- CuNbO3 in C2/m, -3% biaxial strain in the (100) plane: r2SCAN meta-GGA longest O bond length in the first coordination shell 2.037 Å, ε$_⊥$ (normal to the (100) plane) 1.157 %
- cristobalite-type PNO in I2$_1$2$_1$2$_1$, (010)-plane biaxial strain: +2%: r2SCAN meta-GGA longest O bond length in the first coordination shell 1.599 Å, ε$_⊥$ (normal to the (010) plane) -0.024 %
- orthorhombic tridymite (silicon dioxide) in C222$_1$, (001)-plane biaxial strain: -0.5%: HSE06 hybrid DFT longest O bond length in the first coordination shell 1.610 Å
- AlNbO4 in P2/c, -1% biaxial strain in the (100) plane: r2SCAN meta-GGA longest O bond length in the first coordination shell 2.153 Å, ε$_⊥$ (normal to the (100) plane) 0.919 %
- Sr$_2$MnO$_3$ in Immm, uniaxial strain ∥ [010]: -1%: r2SCAN meta-GGA longest O bond length in the first coordination shell 1.962 Å, mean transverse normal strain 0.268 %
- Ba$_2$Nb$_2$O$_7$ in C2/m, uniaxial strain ∥ [010]: +1.5%: r2SCAN meta-GGA longest O bond length in the first coordination shell 1.933 Å, mean transverse normal strain -0.573 %
- thortveitite-type scandium disilicate, (001)-plane biaxial strain: +2.4%: r2SCAN meta-GGA longest O bond length in the first coordination shell 1.635 Å, ε$_⊥$ (normal to the (001) plane) -2.375 %
- Ru2CuPtO8 in Immm: r2SCAN meta-GGA longest O bond length in the first coordination shell 2.025 Å